Calculated properties

TASK predicts that a dangling bond on a twofold-coordinated N atom (two Si neighbors) close to the SiO2/Si3N4 interface (distance from interface 2 into the amorphous Si3N4: 6.6 Å) (remark: one site in one model; the glass itself may hold the carrier; the same calculation in HSE06 missed its lab check) has a thermodynamic transition level ε(+1/0) relative to the valence band maximum of amorphous Si3N4 of 0.24 eV and a thermodynamic transition level ε(0/-1) relative to the valence band maximum of amorphous Si3N4 of 0.94 eV.
HSE gives an N vacancy near the interface of Si3N4 on the polar faces of GaN (1.5 Å into the amorphous Si3N4 from interface 1, the Ga face, (0001), of GaN against Si3N4, at a site bonded to 1 Ga + 2 Si) (remark: one site in one model; a metastable level; the defect moves or rebonds away from this site; this method missed its lab check) a thermodynamic transition level ε(0/-1) relative to the valence band maximum of amorphous Si3N4 of 1.55 eV and an E_c − E(0/-1), amorphous Si3N4 of 2.90 eV.
TASK predicts that an N vacancy near the interface of amorphous Al2O3 on amorphous Si3N4 (0.2 Å into the amorphous Si3N4 from interface 2, at a site bonded to 2 Al + 2 Si) (remark: one site in one model; the defect moves or rebonds away from this site; includes a wider rearrangement of the stack; not converged with the cell's size; the same calculation in HSE06 missed its lab check) has a thermodynamic transition level ε(+3/0) relative to the valence band maximum of amorphous Si3N4 of 1.48 eV.
HSE gives near-interface V_N, Si3N4 on the polar faces of Al0.25Ga0.75N (3.4 Å into the amorphous Si3N4 from interface 1, the metal face, (0001), of Al0.25Ga0.75N against Si3N4, at a site bonded to 3 Si) (remark: one site in one model; includes a wider rearrangement of the stack; this method missed its lab check) a thermodynamic transition level ε(0/-1) relative to the valence band maximum of amorphous Si3N4 of 2.37 eV and an E_c − E(0/-1), amorphous Si3N4 of 2.07 eV.